Computed values

MoGaSi2 (P4_2/mnm, #136) | r2SCAN meta-GGA | volumetric mass density 5.24 g/cm3 | E_coh 4.47 eV atom⁻¹
Ni3IrO5 (P21/c) | r²SCAN+U | formation energy per atom -1.10 eV atom⁻¹
MgHf3Mo (P4/nmm) | r2SCAN meta-GGA | volume per atom 20.7 Å3/atom
MnFe5 (P6_3mc, #186), (10-10) slab | r2SCAN meta-GGA | work function φ 4.03 eV
In4As2S3 (P6_3/mmc, #194) | r²SCAN+rVV10 | formation energy per atom -0.48 eV atom⁻¹
RbLi(NO3)2 (Pc, #7) | HSE06 hybrid DFT | computed E_g 5.35 eV
Al2HfTe5 (C2/m, #12) | r²SCAN+rVV10 | volume per atom 32.3 Å3/atom
TiO2 (Pmmn, #59) | r²SCAN+U+rVV10 | formation energy per atom -3.23 eV atom⁻¹; vs observed: TiO2 (rutile, P42/mnm): formation enthalpy = -945 kJ/mol, or -3.26 eV/atom (298 K)
Na2Zn2O3 (P41212) | r2SCAN meta-GGA | formation energy per atom -1.53 eV atom⁻¹
YZr2NbFe8 (P-4m2, #115), (101) slab | r²SCAN+rVV10 | surface energy per unit area 2.53 J m-2
Ca2Lu3Co5C5 (P4_2, #77) | r2SCAN meta-GGA | volume per atom 14.8 Å3/atom
CaMnBeP2 (P-3m1, #164), (01-12) slab | r2SCAN meta-GGA | surface energy per unit area 0.58 J m-2